Computed values

Ag2CuSiTe4 [I-4] was studied in r2SCAN+rVV10, where its unscreened free-carrier plasma energy ħω_p equals 2.62 eV, its position of the lowest plasmon resonance equals 14.30 eV, its solar absorptance at zero transmittance equals 69 %, its T_vis of a 10 nm film equals 63 %, its width of the hyperbolic region equals 0.00 eV and its mean ε2 over 800–2500 nm (interband only, no Drude term) equals 6.6.
Na2Mg2US6 [C2/m] was studied in HSE, where its theoretical Eg equals 2.27 eV.
Ca4Ta2O9 (calcium tantalum oxide) [#14] was studied in r2SCAN shifted to the HSE06 gap, where its photon energy at which the direct absorption coefficient reaches 1 μm⁻¹ equals 5.74 eV, its theoretical onset–gap separation (E_onset − E_gap) equals 0.14 eV, its photon energy at which the direct absorption coefficient reaches 10 μm⁻¹ equals 5.96 eV, its α at 589 nm (direct transitions only) equals 0.00 per μm and its ideal solar cell efficiency for a 0.5 μm thick absorber with direct absorption only equals 0.0 %.
Within r²SCAN, BaCaTi2O6 [Amm2] is found to have a formation energy from the elements of -3.40 eV atom⁻¹.